Computed values

Q: What does r2SCAN give for ZrGa2 (space group Cmmm, No. 65)?
A: The shear elastic modulus is 70 GPa and the Young's modulus (Y) is 174 GPa.

Task: estimate the r2SCAN result for Y3WO7 (space group C222_1, No. 20).
Answer: shear elastic modulus 59 GPa and Young's modulus (Y) 156 GPa

Q: What does r2SCAN give for InOF (indium oxide fluoride) (space group Fddd, No. 70)?
A: The shear elastic modulus is 64 GPa and the Young's modulus (Y) is 170 GPa.

Task: estimate the r2SCAN result for Fe7Al3 (space group C2/m, No. 12).
Answer: shear elastic modulus 59 GPa and Young's modulus (Y) 157 GPa